WNbS₂Se₂ (#187)
functional: DFT-PBE
remark: doubtful: it includes the strain energy of another functional's geometry
energy of formation: -0.8 eV per atom

Ge₄ScBi₃Te₁₀ (#6), biaxial ε∥ = +0.75%, (001) plane
functional: r2SCANh
remark: doubtful: the step to a band edge, which was taken from another method's bands, may not hold here
computed smallest direct gap: 1.100 eV

Zr3Nb3C4 (P3m1)
functional: DFT (r2SCAN)
volume: 15 Å³ per atom

alpha-tantalum, [110] axis strained by +2.4%, remaining dimensions unchanged
functional: DFT (r2SCAN)
density of states within about 0.2 eV of the Fermi level: 1.300 states/eV per atom
mean Fermi velocity: 5.927 10⁵ m/s
energy relative to the unstrained cell: 9.571 meV/atom
uniaxial stress, positive in tension: 6.907 GPa

Sr2RuSnO6 (Fm-3m)
functional: MACE-MPA-0 (machine-learned potential)
remark: without LO-TO splitting
top optical phonon: 766 cm⁻¹

InGa₂AlAs₄ (#6)
functional: DFT (LDA)
energy of formation: -0.3 eV per atom

W2Ni3Co3 (Amm2), on the lattice of W2Rh3Co3
functional: WC
net moment: 0.0 μB per atom

La2S2Se (P-3m1)
functional: HSE06+D3(BJ)
computed band gap: 2.4 eV

In₂PSb (#156), +1.5% uniaxial strain parallel to [0001]
functional: DFT (LDA)
energy relative to the unstrained cell: 1.966 meV/atom
uniaxial stress, positive in tension: 1.440 GPa

Ge₃Si₅ (#156)
functional: PET-MAD-S 1.6 (machine-learned potential)
energy of formation: 0.0 eV per atom

sodium niobate (NaNbO₃) (#160), -0.8% uniaxial strain parallel to [0001]
functional: DFT-PBEsol
remark: doubtful
hole mass (harmonic mean over directions): 1.616 m_e

W2Se3Te (P3m1), -1% uniaxial strain along [11-20]
functional: rev-vdW-DF2
mean transverse strain: 0.177 %

InGaSb₂ (#156)
functional: DFT-PBE
energy of formation: -0.1 eV per atom

SnPbSi₆ (#160)
functional: DFT-PBE
lattice constant a: 8.219 Å
lattice constant c: 9.954 Å
density: 4.230 g/cm³
mean distance to the nearest neighbour: 2.465 Å
shortest distance from Pb to its first shell of neighbours: 2.624 Å
longest distance from Pb to its first shell of neighbours: 2.762 Å

HfZrS₄ (#10), +2% biaxial strain parallel to (100), zero out-of-plane strain
functional: WC
hole mass (harmonic mean over directions): 0.691 m_e

Sr₄TiV₃O₁₂ (#12)
functional: DFT (r2SCAN)
net moment: 0.1 μB per atom

Pb₃Ti₂SnO₉ (#8), biaxial ε∥ = +0.75%, (001) plane
functional: MACE-MPA-0 (machine-learned potential)
energy relative to the unstrained cell: 0.828 meV/atom
mean in-plane stress, positive in tension: 1.181 GPa

TaSbS₅ (#107)
functional: MACE-MPA-0 (machine-learned potential)
lowest optical phonon at the zone centre (negative if imaginary): -75.06 cm⁻¹

Cd2SeTe (P-4m2)
functional: HSE06+D4+SOC
computed band gap: 1.1 eV

NiH (Fm-3m)
functional: DFT (r2SCAN)
volume: 6 Å³ per atom

TiSnSi₂O₈ (#143), pressure: 4 GPa
functional: LAK
hole mass (harmonic mean over directions): 2.587 m_e

tungsten trisulfide (WS₃) (#130)
functional: DFT (LDA)
energy of formation: -0.5 eV per atom

Zr4S7Se (Pm)
functional: PBE+D3(BJ)
density: 4.112 g/cm³
mean distance to the nearest neighbour: 2.564 Å
lattice constant a: 6.321 Å
lattice constant b: 3.651 Å
lattice constant c: 11.70 Å
β of the conventional cell: 90.04 °

Ta₃NbN₄O₄ (#8), biaxial ε∥ = -3%, (100) plane
functional: SevenNet-l3i5 (machine-learned potential)
volume: 13 Å³ per atom

Hf₂WN₃ (#71), pressure: 12 GPa
functional: DFT (r2SCAN)
lattice constant a: 3.088 Å
lattice constant b: 4.403 Å
lattice constant c: 9.413 Å
density: 15.12 g/cm³
mean distance to the nearest neighbour: 2.177 Å
mean distance from the W site to its 6 nearest neighbours: 2.229 Å

MnNiAs₂ (#164), -3.6% biaxial strain parallel to (0001), zero out-of-plane strain
functional: optB88-vdW
remark: not the ground state
net moment: 0.5 μB per atom

SnGe (P63mc)
functional: PET-OMat-S (machine-learned potential)
remark: without LO-TO splitting
top optical phonon: 220 cm⁻¹

Pb₃SSeTe (#107)
functional: RPBE
energy of formation: -0.5 eV per atom

phosphorus tribromide (PBr₃) (#173)
functional: DFT (LDA)
volume: 26 Å³ per atom

HfTiSbP (#164), P3m1 configuration, 10% heteroatomic pairs
functional: DFT (r2SCAN)
volume: 19 Å³ per atom

MoWTe₄ (#12), +1.2% uniaxial strain parallel to [010]
functional: DFT (LDA)
hole mass (harmonic mean over directions): 1.288 m_e

CuGaSeTe (#24)
functional: PET-OMat-S (machine-learned potential)
volume: 25 Å³ per atom